{"formula": "gaseous Pt(CO)4", "xc": "PBE0-D3(BJ)", "Pt-C bond distance, center to ligand [angstrom]": 1.951, "q_IAO of the central Pt [e]": 0.85, "Bader charge of the central Pt atom [e]": 0.33}